Q: What does r2SCAN give for an In atom (neighbours O at 2.06, 2.09, 2.18, 2.20 and 2.23 Å; nearest metal Zn at 2.95 Å; 6.76 Å from the defect) at an O vacancy holding one H (charge 0; as H on metal; the missing O was bonded to 1 In, 1 Ga and 1 Zn; nearest metals In at 1.7 Å, Zn at 2.2 Å, Zn at 3.2 Å, In at 3.4 Å and Ga at 3.4 Å) in reduced-density amorphous InGaZnO4 (ρ = 4.75 g cm⁻³) (remark: not checked against measurements; a learned potential made the glass; this method's Ga and In couplings were 30 to 70% too small in two measured radicals; the isotropic part lacks core polarization; this form is never the stable one in HSE06)?
A: The isotropic part of the ¹¹⁵In hyperfine tensor is 33.8 MHz, the principal ¹¹⁵In hyperfine coupling constant of least magnitude is 33.6 MHz, the ¹¹⁵In HFCC (intermediate-magnitude principal component) is 33.6 MHz and the A_max(¹¹⁵In) (hyperfine principal value of largest magnitude) is 34.0 MHz.